Computed values

compound & symmetry & functional & result \\
\hline
Ir₇Ni₂Rh₂W₅ & Pm & r²SCAN & D_calc 19.02 g cm⁻³; cohesive energy 7.16 eV per atom; density of states at the Fermi level 0.592 per eV per atom \\
Ca₂MoNO₅Y & Cmc2₁ & r²SCAN & D_calc 4.14 g cm⁻³; energy relative to the most stable decomposition products 39 meV/atom; cohesive energy 6.07 eV per atom \\